Task: estimate the r2SCAN meta-GGA result for an O atom (bonded to 1 Ga and 2 Zn; 2.84 Å from the defect) at interstitial H (charge -1; as H on metal; nearest metals Zn at 1.8 Å, In at 2.0 Å, Zn at 2.0 Å, Ga at 3.1 Å and Zn at 3.6 Å) in amorphous indium gallium zinc oxide with an atomic ratio of In:Ga:Zn = 1:3:2 (remark: such values missed their lab check; a learned potential made the glass; usually not the lowest form at this charge; includes a lasting rearrangement of the glass).
Answer: C_Q(¹⁷O) 4.73 MHz and asymmetry η_Q of the quadrupole coupling tensor 0.37

Q: What does HSE06 hybrid DFT give for diffusion of the O vacancy along the (100) twin boundary in monoclinic ZrO2 (charge 0) (remark: the same calculation in r2SCAN missed its lab check; a carrier is delocalized, so it depends on the cell's size; not relaxed in its magnetic state)?
A: The lowest-direction migration energy relative to bulk is -0.15 eV and the migration barrier in the easiest direction minus the bulk's, plus the segregation energy is -0.12 eV.